SrMgSbH (P3m1) by HSE06 -> computed band gap 2.04 eV
SrHI (strontium hydride iodide) (P4/nmm) by r2SCAN -> electronic permittivity by r2SCAN 4.04
Tl₃AsTe₃ (P1) by r²SCAN+rVV10 -> volume 33.9 Å³ per atom
Hf₆OsTe₂ (P-62m) by r2SCAN -> volume 21.0 Å³ per atom